Computed values

Crystal; System; Theory; Remark; Result
O vacancy with added 2 H near the interface of La-doped HfO2/SiO2 on Si(001); 0.2 Å into amorphous HfO2 from interface 2, the first SiO2/HfO2 interface; HISS; "one site in one model; not checked against measurements"; "total detachment energy of 2 H to free atoms at unchanged charge state +1 4.35 eV; total detachment energy of 2 H to free atoms at unchanged charge state 0 5.44 eV"
an O vacancy with added 2 H near the interface of amorphous HfO2 on amorphous SiO2; 2.7 Å into the amorphous HfO2 from interface 1; HISS; "one site in one model; includes a wider rearrangement of the stack; a lower structure may be missing; the passivant doesn't stay bonded at the defect; not checked against measurements"; total binding energy with respect to 2 isolated H atoms (positive = stable), Fermi level at the a-HfO2 valence band edge 11.23 eV
O vacancy decorated with 2 H atoms in the interfacial region of orthorhombic Hf0.5Zr0.5O2(100) on amorphous SiO2; 1.9 Å from interface 1 on the amorphous SiO2 side; HSE06; "one site in one model; not checked against measurements"; "total detachment energy of 2 H to free atoms at unchanged charge state +1 5.13 eV; binding energy (positive if bound) relative to 2 free H atoms (Fermi level at the CBM of orthorhombic Hf0.5Zr0.5O2) 6.12 eV"